Simulation summary

According to r2SCAN + SOC, monoclinic K3(S2O7)(HSO4) (space group P21/c, no. 14) has a valence-band spin splitting of 0.00 meV, a spin-splitting coefficient αVB of 0.00 eV Å, a SOC-induced conduction-band spin splitting of 0.00 meV and a coefficient α of the linear-in-k spin splitting in the conduction band of 0.00 eV Å. At the r2SCAN + SOC level, monoclinic Ba2ZnSbAs (space group P21/m, no. 11) shows a valence-band spin splitting of 0.00 meV, a spin-splitting coefficient αVB of 0.00 eV Å, a SOC-induced conduction-band spin splitting of 0.00 meV and a coefficient α of the linear-in-k spin splitting in the conduction band of 0.00 eV Å. At the r2SCAN + SOC level, monoclinic Rb2Sc2ZrS6 (space group C2/m, no. 12) shows a valence-band spin splitting of 0.00 meV, a spin-splitting coefficient αVB of 0.00 eV Å, a SOC-induced conduction-band spin splitting of 0.00 meV and a coefficient α of the linear-in-k spin splitting in the conduction band of 0.00 eV Å. At the r2SCAN + SOC level, triclinic C8H14F2O5 (space group P-1, no. 2) shows a valence-band spin splitting of 0.00 meV, a spin-splitting coefficient αVB of 0.00 eV Å, a SOC-induced conduction-band spin splitting of 0.00 meV and a coefficient α of the linear-in-k spin splitting in the conduction band of 0.00 eV Å.